Simulation summary

| formula | symmetry | system | functional | remark | smallest-magnitude principal value of the ¹⁴N hyperfine tensor [MHz] | ¹⁴N A-tensor eigenvalue of intermediate magnitude [MHz] | principal ¹⁴N hyperfine coupling constant of largest magnitude [MHz] | core polarisation term of the ¹⁴N isotropic HFCC [MHz] |
|---|---|---|---|---|---|---|---|---|
| wurtzite AlN | P63mc, No. 186 | substitutional Hf on the Al site, charge -1, spin 1, about Cs symmetry, nucleus: N with 4 Al at 1.84 to 1.91 Å, 3.53 Å from the atom with the most spin | HSE06 | the ground state is unsure | 24.8 | 25.1 | 29.9 | -1.27 |